Calculated properties

formula & symmetry & system & functional & result \\
\hline
YLaGa$_2$O$_6$ & R32 & - & DFT (r2SCAN) & formation energy -2.9 eV/atom \\
Cr$_2$MoSi$_6$ & C222 & neutral vacant Si site (next to 2 Cr, 3 Mo and 5 Si), 36-atom cell, from the pure elements & DFT (PBE) & formation energy 1.5 eV \\